DFT results

We ran HSE on HfNbPd in P4/nmm and found that its volume is 18 Å³/atom. We ran r²SCAN+D3(BJ)-ATM on CuIn4AlS8 in P-42m (remark: doubtful) and found that its hole mass (harmonic mean over directions) is 2.200 m_e. We ran MACE-MPA-0 (machine-learned potential) on Pb2LaNbO6 in I4/m and found that its volume is 16 Å³/atom. When In2AlP2As in I-4m2 (+1.6% biaxial strain in the (001) plane) is calculated with LDA, the calculated band gap is 0.9 eV.